DFT results

Compound & Space group & Case & Functional & Remark & Result \\
\hline
monoclinic ZrO2 & P21/c & Sc on Zr's site next to Ta on Zr's site, charge -1, spin 1/2, about C1 symmetry, nucleus: Ta with 7 O at 2.02 to 2.24 Å, part of the defect and with the most spin & PBEsol on HSE06 geometries & transition-metal guests' couplings missed their lab check; much of the isotropic part may be the PAW potential's error; the PAW potential made test molecules' isotropic parts too large; the orbital term is left out, and may be large; the isotropic part lacks core polarization & isotropic hyperfine coupling constant of ¹⁸¹Ta -217 MHz \\
bare a-HfO$_2$ slab & - & etch step CH3F(g) → CH3 (on 1 O) + F (on 1 Hf), with the surface's O-Hf formed, and Hf-O parted (CH3F breaking its C-F bond), surface area of 1.19 nm² per cell & RPBE//r²SCAN+rVV10 & not checked against measurements; one patch of a glass that a learned potential made & intrinsic barrier from the adsorbed state 1.40 eV; energy of the TS referenced to the separated reactants 1.04 eV; backward reaction barrier 2.10 eV \\
elemental rhodium & Fm-3m & Ir randomly substituted for Rh, c = 25.0/100 per lattice site & r²SCAN on PBEsol geometries & - & g(E$_F$), electronic density of states per atom at the Fermi level 1.1 states/(eV atom) \\
amorphous In-Ga-O with In:Ga = 2:1 & - & In atom (bonded to 7 O; 2.80 Å from the defect) at interstitial H (charge +1; as a hydroxyl; nearest metals In at 2.3 Å, In at 2.5 Å, In at 2.8 Å, In at 2.8 Å and In at 2.8 Å) & r2SCAN meta-GGA & such values missed their lab check, which had only other elements; a learned potential made the glass & C_Q (e²qQ/h) of ¹¹⁵In 244 MHz; electric field gradient asymmetry parameter 0.41 \\
non-crystalline InGaZnO$_4$ & - & reaction Ga-O + H2O → Ga-OH + H-O of one molecule with one Ga-O bond, at one 2.13 Å bond picked for a low transition state, with the attacked Ga bonded to 5 O, and the leaving O to 2 Zn, 1 In and 1 Ga at angles of 93°, 121° and 129° to the bond & PBE0-D3(BJ) on r²SCAN+rVV10 geometries & a learned potential made the glass; the molecule falls apart with no barrier & computed Γ-point electronic gap of the cell in the reaction's final state 3.27 eV \\
(101) face of α-cristobalite SiO$_2$ carrying 4.9 Si-CH$_3$ per nm² & - & etch step (*O)3Si(CH3) + HF(g) → (*O)2SiF(CH3) + *OH (HF breaking the Si-O back bond), simulation cell of 1.63 nm² & r²SCAN+rVV10 & - & vacuum-aligned HOMO level of the starting slab -7.32 eV; lowest unoccupied orbital energy of the initial slab on the absolute vacuum scale -0.64 eV; change in outward dipole moment per cell from the initial surface to the adsorbed products -0.01 e Å \\
amorphous In-Zn-O with In:Zn = 2:1 & - & O atom (of a hydroxyl; neighbours Zn at 2.00 Å (which has 4 O), In at 2.18 Å (6 O), In at 2.26 Å (6 O); H at 1.011 Å; 1.01 Å from the defect) at interstitial H (charge +1; as a hydroxyl; nearest metals Zn at 2.3 Å, In at 2.6 Å, In at 2.7 Å, In at 2.8 Å and In at 2.8 Å), 1 eV smearing, energy calibration from the experimental ZnO peak position & r²SCAN with half a core hole & not checked against measurements; a learned potential made the glass & oxygen K-edge photoabsorption cross section at peak 1 of 2 0.86 Mb; O K-edge XAS intensity at the top of peak 2 of 2 (as a cross section) 1.61 Mb \\
regular Hf-O bond near the interface of HfO2/nitrided SiO2 on Si(001) & - & 1.1 Å into the amorphous SiO2 from interface 2, the first interface of SiO2 with HfO2, total charge 0, reaction: Hf-O + HF → Hf-F + H-O & HISS & one path at one site in one model; may include a change elsewhere in the stack; not checked against measurements & ΔE = E$_{final}$ − E$_{initial}$ 1.74 eV \\
(001) superlattice composed of the perovskites BaTiO$_3$ and BaZrO$_3$ & - & 1 and 1 cation planes in turn, stress-free, space group Amm2, pseudocubic axes a ≤ b & DFT (PBEsol) & the same calculation in PBEsol on the r2SCAN+rVV10 structure missed its lab check; its symmetry isn't settled & optical relative permittivity parallel to a 5.12; ε^∞_bb 5.12; optical dielectric constant along the c axis 5.37 \\
a single Ti adatom at an A step (with a square microfacet) of Cu(111) & - & - & RPBE & the same calculation in r2SCAN+rVV10 missed its lab check on barriers; the adatom is metastable, as it's lower once it enters or rearranges the surface & hop barrier on the terrace at the top of the step 0.044 eV; barrier to adatom hopping along the ascending step edge, on the lower terrace side 0.197 eV; step-edge crossing barrier for a downward hop, referenced to the adatom at the upper edge 0.815 eV; Schwoebel barrier for hopping over the step edge (descent saddle less terrace saddle) 0.772 eV; step-descent barrier by exchange, from the upper step edge 0.282 eV; E$_{ES}$ (exchange), descent saddle relative to terrace saddle 0.238 eV \\
beta-gallium sesquioxide & C2/m & chromium-for-gallium substitution (CrGa), charge state +3, at the Ga site coordinated by 4 O at 1.84–1.87 Å & r2SCAN meta-GGA & - & O Bader charge (one atom, 1.6 Å from the defect center) -0.89 e; q$_{Bader}$(O) averaged over 3 atoms 1.7 Å from the defect center -0.95 e; q$_{Bader}$(Ga) averaged over 2 atoms 3.1 Å from the defect center 1.92 e; q$_{Bader}$(O) averaged over 4 atoms 3.3 Å from the defect center -1.28 e; q$_{Bader}$(O) averaged over 4 atoms 3.4 Å from the defect center -1.29 e; Ga Bader charge (one atom, 3.4 Å from the defect center) 2.00 e \\
scission of surface-bound CCH$_2$CH$_2$CCCHCHC into surface-bound CCH$_2$CH$_2$C and CCHCHC on Ir(111) predosed with N to 3.9 atoms/nm² & - & in-plane cell area 1.03 nm² & optB88-vdW//rev-vdW-DF2 & the same calculation in rev-vdW-DF2 missed its lab check on clean surfaces' barriers & transition-state energy relative to the adsorbed reactant 1.70 eV; reverse barrier referenced to the products adsorbed separately 1.42 eV; ΔΔE_TS (covered − clean, each vs. gas phase) 1.35 eV \\